{"compound": "Cd2Mg2CsAs3", "space_group": "Pmmm", "system": "lattice parameters set to CsMg2Zn2As3 values", "method": "r2SCAN", "nearest-neighbor distance averaged over all atoms [Å]": 2.773, "mean Cd-site bond distance (CN = 8) [Å]": 2.873}
{"compound": "Hf4Ru3Co", "space_group": "Pmmm", "system": "on the lattice of Hf4Fe3Co", "method": "PBEsol", "nearest-neighbor distance averaged over all atoms [Å]": 2.659, "mean Ru-site bond distance (CN = 8) [Å]": 2.689}
{"compound": "Zn4CuPt3", "space_group": "Cmcm", "method": "r2SCAN", "nearest-neighbor distance averaged over all atoms [Å]": 2.640, "lattice constant a [Å]": 5.601, "lattice constant b [Å]": 14.18, "lattice constant c [Å]": 5.600, "average distance from the Pt site to its first coordination shell [Å]": 2.734}
{"compound": "MoTiNbS6", "space_group": "P3m1", "system": "+2% (0001) biaxial strain, out-of-plane dimension fixed", "method": "r²SCAN+D3(BJ)", "nearest-neighbor distance averaged over all atoms [Å]": 2.452, "minimum first-shell coordination distance d_min of Ti [Å]": 2.438, "d_max from Ti to its first coordination shell [Å]": 2.439}
{"compound": "TiRuSi", "space_group": "Pnma", "system": "-4.5% biaxial strain in the (001) plane, other dimensions held", "method": "r2SCAN", "nearest-neighbor distance averaged over all atoms [Å]": 2.418, "minimum first-shell coordination distance d_min of Ru [Å]": 2.325, "d_max from Ru to its first coordination shell [Å]": 2.359}
{"compound": "BeHgP", "space_group": "P63/mmc", "system": "lattice parameters set to NaBeP values", "method": "r2SCAN", "nearest-neighbor distance averaged over all atoms [Å]": 2.429, "mean Hg-site bond distance (CN = 12) [Å]": 3.042}
{"compound": "Co5Fe3Mn2", "space_group": "P4/mmm", "method": "PBEsol", "nearest-neighbor distance averaged over all atoms [Å]": 2.413, "lattice constant a [Å]": 2.430, "mean Co-site bond distance (CN = 12) [Å]": 2.435}
{"compound": "NaSmO2", "space_group": "R-3m", "system": "lattice parameters set to SmCuO2 values", "method": "PBEsol", "nearest-neighbor distance averaged over all atoms [Å]": 2.027, "mean Na-site bond distance (CN = 2) [Å]": 1.947}
{"compound": "Sc2Sr3O6", "space_group": "I4/mmm", "system": "+6.75% [100]/[001] shear strain", "method": "r2SCAN", "nearest-neighbor distance averaged over all atoms [Å]": 2.134, "minimum first-shell coordination distance d_min of Sc [Å]": 1.958, "d_max from Sc to its first coordination shell [Å]": 2.084}
{"compound": "Ga2Ag2La", "space_group": "I4/mmm", "system": "lattice parameters set to LaAg2Si2 values", "method": "r2SCAN", "nearest-neighbor distance averaged over all atoms [Å]": 2.661, "mean Ga-site bond distance (CN = 5) [Å]": 2.561}
{"compound": "Mn2Ga2S5", "space_group": "P63/mmc", "system": "on the lattice of Co2Ga2S5", "method": "r²SCAN+rVV10", "nearest-neighbor distance averaged over all atoms [Å]": 2.282, "mean Mn-site bond distance (CN = 7) [Å]": 2.556}
{"compound": "Cu2Co5Ru", "space_group": "Immm", "system": "+3% [001]/[100] shear strain", "method": "r2SCAN", "nearest-neighbor distance averaged over all atoms [Å]": 2.518, "minimum first-shell coordination distance d_min of Ru [Å]": 2.518, "d_max from Ru to its first coordination shell [Å]": 2.571}
{"compound": "Mn3Rh", "space_group": "P-4m2", "system": "+3.6% shear strain between [001] and [110]", "method": "PBEsol", "nearest-neighbor distance averaged over all atoms [Å]": 2.498, "minimum first-shell coordination distance d_min of Mn [Å]": 2.496, "d_max from Mn to its first coordination shell [Å]": 2.636}
{"compound": "AgAu", "space_group": "P21/m", "system": "lattice parameters set to AuIn values", "method": "PBEsol", "nearest-neighbor distance averaged over all atoms [Å]": 2.809, "mean Ag-site bond distance (CN = 7) [Å]": 2.925}
{"compound": "AlMo4GeC2", "space_group": "P-6m2", "system": "lattice parameters set to Nb4AlGeC2 values", "method": "r2SCAN", "nearest-neighbor distance averaged over all atoms [Å]": 2.326, "mean Mo-site bond distance (CN = 3) [Å]": 2.156}
{"compound": "BaSeI", "space_group": "Immm", "system": "lattice parameters set to BaSeBr values", "method": "HSE06", "nearest-neighbor distance averaged over all atoms [Å]": 3.001, "mean I-site bond distance (CN = 4) [Å]": 3.387}
{"compound": "Ir2Fe", "space_group": "P-3m1", "system": "UUD spin structure", "method": "PBEsol", "nearest-neighbor distance averaged over all atoms [Å]": 2.570}
{"compound": "CsCl-type CoSi", "space_group": "Pm-3m", "system": "-4.5% (001) biaxial strain, out-of-plane dimension fixed", "method": "r2SCAN", "nearest-neighbor distance averaged over all atoms [Å]": 2.321, "minimum first-shell coordination distance d_min of Co [Å]": 2.321, "d_max from Co to its first coordination shell [Å]": 2.321}
{"compound": "B19 PtTi", "space_group": "Pmma", "system": "uniaxial [010] strain of +4.5%, laterally clamped", "method": "r2SCAN", "nearest-neighbor distance averaged over all atoms [Å]": 2.758, "minimum first-shell coordination distance d_min of Pt [Å]": 2.758, "d_max from Pt to its first coordination shell [Å]": 2.945}
{"compound": "ordered Li2BiAlSe1.5S2.5", "space_group": "P1", "system": "lattice parameters set to Li4Tl2Al2Se3S5 values", "method": "PBEsol", "nearest-neighbor distance averaged over all atoms [Å]": 2.357, "mean Bi-site bond distance (CN = 4) [Å]": 2.717}
{"compound": "Al5PSb4", "space_group": "R3m", "system": "+1.5% biaxial strain in the (0001) plane, other dimensions held", "method": "HSE06", "nearest-neighbor distance averaged over all atoms [Å]": 2.599, "minimum first-shell coordination distance d_min of Al [Å]": 2.384, "d_max from Al to its first coordination shell [Å]": 2.681}
{"compound": "D019 Co3W", "system": "+1.6% (10-10) biaxial strain, out-of-plane dimension fixed", "method": "PBEsol", "nearest-neighbor distance averaged over all atoms [Å]": 2.481, "minimum first-shell coordination distance d_min of Co [Å]": 2.464, "d_max from Co to its first coordination shell [Å]": 2.639}
{"compound": "Co4TaSi5", "space_group": "P4/mmm", "system": "lattice parameters set to TaCo4Al5 values", "method": "r2SCAN", "nearest-neighbor distance averaged over all atoms [Å]": 2.490, "average distance from the Si site to its first coordination shell [Å]": 2.455}
{"compound": "C6H2F4O2", "space_group": "P21/c", "system": "+3% (010) biaxial strain, out-of-plane dimension fixed", "method": "r²SCAN+D3(BJ)", "nearest-neighbor distance averaged over all atoms [Å]": 1.239, "minimum first-shell coordination distance d_min of F [Å]": 1.338, "d_max from F to its first coordination shell [Å]": 1.341}
{"compound": "In3Rh4Sc", "space_group": "Pmmm", "system": "uniaxial [010] strain of +3%, laterally clamped", "method": "r2SCAN", "nearest-neighbor distance averaged over all atoms [Å]": 2.774, "minimum first-shell coordination distance d_min of Rh [Å]": 2.765, "d_max from Rh to its first coordination shell [Å]": 3.357}
{"compound": "Al3Pt2Ce", "space_group": "P6/mmm", "system": "lattice parameters set to CeNi2Al3 values", "method": "PBEsol", "nearest-neighbor distance averaged over all atoms [Å]": 2.592, "mean Pt-site bond distance (CN = 6) [Å]": 2.506}
{"compound": "Sn2TiS4Se2", "space_group": "C2/m", "system": "lattice parameters set to ZrSn2S4Se2 values", "method": "r²SCAN+rVV10", "nearest-neighbor distance averaged over all atoms [Å]": 2.555, "mean Ti-site bond distance (CN = 6) [Å]": 2.562}
{"compound": "ordered SnS0.25Se0.75", "space_group": "Cmmm", "system": "lattice parameters set to Ge4SSe3 values", "method": "r2SCAN", "nearest-neighbor distance averaged over all atoms [Å]": 2.759, "mean Sn-site bond distance (CN = 6) [Å]": 2.782}
{"compound": "Co2IrSc", "space_group": "P4/mmm", "system": "lattice parameters set to ScIrRh2 values", "method": "r2SCAN", "nearest-neighbor distance averaged over all atoms [Å]": 2.758, "mean Co-site bond distance (CN = 12) [Å]": 2.760}
{"compound": "ordered In1.25Ga0.25Al0.5NAs", "space_group": "Pm", "system": "lattice parameters set to In5GaAl2N4P4 values", "method": "r2SCAN", "nearest-neighbor distance averaged over all atoms [Å]": 2.110, "mean As-site bond distance (CN = 4) [Å]": 2.426}
{"compound": "In2Cu4Au3", "space_group": "C2/m", "method": "PBEsol", "remark": "doubtful", "nearest-neighbor distance averaged over all atoms [Å]": 2.676, "lattice constant a [Å]": 8.420}
{"compound": "LiAlF6", "space_group": "R-3", "system": "lattice parameters set to AlAgF6 values", "method": "r2SCAN", "nearest-neighbor distance averaged over all atoms [Å]": 1.774, "mean Li-site bond distance (CN = 6) [Å]": 1.856}